Computed values

Calculations on CoIr3Ga4 intermetallic (I4/mmm) with r²SCAN yield a nearest neighbours (Co–Ga) of 2.57 Å and a nearest neighbours (Ir–Ga) of 2.57 Å.

Calculations on LaNi3Al2 intermetallic (P6/mmm) with r²SCAN yield a nearest neighbours (Ni–Al) of 2.44 Å and a nearest neighbours (La–Al) of 3.09 Å.

Calculations on the tantalum technetium ruthenium silicide TaTcRuSi (F-43m) with r²SCAN yield a nearest neighbours (Ta–Ru) of 2.64 Å and a nearest neighbours (Tc–Si) of 2.64 Å.

Calculations on the mercury uranium chloride Hg2UCl5 (I4/mmm) with r2SCAN+rVV10 yield a nearest neighbours (U–Cl) of 2.52 Å and a nearest neighbours (Hg–Hg) of 2.73 Å.

Calculations on Sr2RuIrIn4 intermetallic (Amm2) with r²SCAN yield a nearest neighbours (Ir–In) of 2.76 Å, a nearest neighbours (Ru–In) of 2.76 Å, a nearest neighbours (Sr–Ru) of 3.09 Å and a nearest neighbours (Sr–Ir) of 3.11 Å.

Calculations on Y8PdGa2 intermetallic (C2/m) with r²SCAN yield a nearest neighbours (Y–Pd) of 2.95 Å and a nearest neighbours (Y–Ga) of 2.98 Å.

Calculations on the calcium bismuth antimonide Ca2BiSb2 (Immm) with r2SCAN+rVV10 yield a nearest neighbours (Sb–Sb) of 3.08 Å, a nearest neighbours (Bi–Sb) of 3.18 Å and a nearest neighbours (Ca–Sb) of 3.31 Å.

Calculations on C16H12Br2N4O (Fdd2) with r2SCAN+rVV10 yield a nearest neighbours (H–O) of 0.98 Å, a nearest neighbours (C–H) of 1.08 Å, a nearest neighbours (C–N) of 1.31 Å, a nearest neighbours (C–C) of 1.38 Å and a nearest neighbours (C–Br) of 1.90 Å.